DFT results

According to r2SCAN+rVV10, the reaction C2H5O* → C2H5* + O* at a full inhibitor layer of ethanol (bound by EtOH → C2H5O* + ½ H2; 5.7 per nm²) on clean (0001) surface of ruthenium (A = 1.57 nm² per cell) (remark: the reference surface relaxed to a lower form) has a net Bader charge of the reacting Ru atom at the TS of 0.20 e, a net Bader charge of the reacting C atom at the TS of 0.03 e and a net Bader charge of the reacting O atom at the TS of -0.90 e.